Simulation summary

RPBE//rev-vdW-DF2 predicts that the reaction Co(EtCp)2* → Co(cyclo[C(CHCH3)CHCHCHCH])(EtCp)* + H* on Si-terminated CoSi2(111) precovered with 2.7 N(CH3)2 per nm² (slab cell with a surface area of 1.49 nm²) (remark: the reactant is unbound in this method, so this means little) has an activation energy (Ea) relative to the adsorbed reactant state of 1.19 eV.